DFT results

α-cristobalite SiO2(101) with 2.4 OSiMe3 and 2.4 OH per nm², C atom (in a molecule with no bond to the surface; bonded to H, O and C) of intact adsorbed benzaldehyde, coverage 0.61 per nm²
functional: PBEsol ΔSCF on r2SCAN+rVV10 geometries
remark: its lab check passed, but had no case like this; one of several forms of this termination; at best metastable, as a reacted form is lower; less sure, as electrons probably drifted into a level that the hole pulls down
C 1s BE (vs. E_vac of the adsorbate-free surface, one-point calibration to experiment): 292.28 eV

bare m-HfO2(-111) surface, C atom (bonded to H, 2 C and Zr; one of 5 alike) of intact adsorbed ZrCp(NMe2)3, at a coverage of 0.76/nm²
functional: HSE06 ΔSCF on r2SCAN+rVV10 geometries
remark: its lab check passed, but had no case like this
C 1s BE (vs. E_vac of the adsorbate-free surface, one-point calibration to experiment): 289.85 eV